HfPd₄Zn₅(101) surface (P4/mmm), 6.0 Å thick; WC (remark: doubtful: it includes the strain energy of another functional's geometry); surface energy γ 1.98 J/m2
Mg₃MoN₄ (C2/m); DFT (LDA); computed energy band gap 1.90 eV